Q: What does r²SCAN+rVV10 give for the etch step HF(g) → F (on 1 Ga) + H (on 1 Sb) (HF splitting its H-F bond, starting over Ga and Sb) on clean GaSb(110) (1.58 nm² surface cell) (remark: charges from the smooth valence density)?
A: The Bader charge of the reacting Ga atom at the transition state is 0.34 e, the Bader charge of the reacting Sb atom at the transition state is -0.25 e, the Bader charge of the reacting F atom at the transition state is -0.73 e and the Bader charge of the reacting H atom at the transition state is 0.20 e.

Q: What does r²SCAN+rVV10 give for the reaction O-H* + O-Ga(OH)2* → (O)2Ga(OH)* + H2O (condensation; following O-H* + GaMe3 → O-GaMe2* + CH4 and then O-GaMe2* + H2O → O-GaMe(OH)* + CH4 and then O-GaMe(OH)* + H2O → O-Ga(OH)2* + CH4; the grafted Ga is bonded to one O and one OH of the surface) on hydroxylated α-Al2O3(0001), with 15.3 bridging OH per nm² (1.37 nm² cell) (remark: charges from the smooth valence density)?
A: The Bader charge of the reacting Ga atom at the transition state is 1.92 e and the Bader charge of the reacting H atom at the transition state is 0.63 e.

Q: What does r²SCAN+rVV10 give for the reaction PH3(g) → PH2* + H* (dissociative adsorption; PH2 goes to the Ga atom and H to the N atom) at two top atoms that face each other across a trough (bare Ga and bare N) on clean GaN (10-10) (1.32 nm² surface cell)?
A: The Bader charge of the reacting Ga atom at the transition state is 1.54 e, the Bader charge of the reacting N atom at the transition state is -1.57 e, the Bader charge of the reacting P atom at the transition state is 1.08 e and the Bader charge of the reacting H atom at the transition state is 0.05 e.